| Formula | Space group | System | Functional | Result |
|---|---|---|---|---|
| Hf2Mn3Ir | R-3m | 120° magnetic order | AM05 | DOS near E_F (about ±0.2 eV) 1.177 states/eV per atom; largest on-site spin moment 1.175 μB |
| ZrSiC2 | Pmm2 | - | MACE-MPA-0 (machine-learned potential) | volume 12.0 Å³/atom |
| Sc4TiMnCo6 | P-3m1 | - | GGA-PBEsol | volume 13.4 Å³/atom |
| BaTiRuO6 | P312 | - | r2SCAN meta-GGA | total magnetic moment per atom 0.22 Bohr magnetons per atom |